First-principles data

Sr₂Te₃O₈ (C2/c); r2SCAN shifted to the HSE06 gap; zero-frequency electronic refractive index 1.74; electronic part of the relative permittivity (εel) 3.04; index of refraction n for 589 nm light 1.78; Δn (long-wavelength limit) 0.100; birefringence at 589 nm 0.112; constringence 30
SrGa₂I₈ (C2/m); r2SCAN+rVV10; NN Ga–I separation 2.53 Å; NN Sr–I separation 3.25 Å
Ir2Zn (Cm); r²SCAN; density of states at the Fermi energy 0.67 per eV per atom
C₁₀H₁₈N₄O₄S₃ (P1̄); r2SCAN+rVV10; occupation n_2p per N atom 3.2; band center ε_2p − E_VBM of occupied N states -4.20 eV; occupation n_3p per S atom 3.8; band center ε_3p − E_VBM of occupied S states -2.80 eV
Rh₆Zn₅Ge (Cmmm); r²SCAN; mean interband ε″ (800–2500 nm) 16
TlMgSbI₆ (P312), Mössbauer signal from 121Sb nuclei; r2SCAN+rVV10; chemical isomer shift of antimony with respect to InSb -8.51 mm/s; Sb quadrupole coupling constant 0.14 mm/s; Vzz at the Sb nucleus -0.32 ×10²¹ V/m²; quadrupole asymmetry parameter for antimony 0.00
TlHg₂InF₈ (P1̄); r²SCAN; r2SCAN band gap without spin-orbit coupling 2.01 eV
Ba₂SrCaAg (P4/mmm); r²SCAN; unscreened plasma energy of the conduction electrons 2.40 eV; smallest principal Drude plasma energy ħω_p 2.27 eV; lowest plasmon excitation energy 5.27 eV; LSPR quality factor −ε′/ε″ (λ = 633 nm) 1.3; solar absorptance of an opaque sample 36 %; visible light transmittance of a 10 nm film 59 %
V₂Fe₃Ge (P6₃/mmc); r²SCAN; reflectance dip wavelength 440 nm; reflectance at the local minimum of the reflection spectrum 52 %
barium monofluoride (R3̄m); r²SCAN (remark: metallic, and in good metals electrons carry most of the heat); bulk-to-shear modulus ratio 2.68; longitudinal wave velocity 3.32 km s⁻¹; vt 1.66 km s⁻¹; average elastic wave velocity vm 1.86 km s⁻¹; Debye characteristic temperature 177 K; κ_min 0.38 W m-1 K-1
BaNiSi2 (Pmmn); r²SCAN; imaginary part of the interband dielectric function at 0.5 eV 28; imaginary part of the interband dielectric function at 0.75 eV 14; imaginary part of the interband dielectric function at 1 eV 9.8; imaginary part of the interband dielectric function at 1.25 eV 10; imaginary part of the interband dielectric function at 1.5 eV 9.9; imaginary part of the interband dielectric function at 2 eV 14
MnCr₂WO₈ (Cmmm); r2SCAN+U; electron effective mass m* 1.50 m_0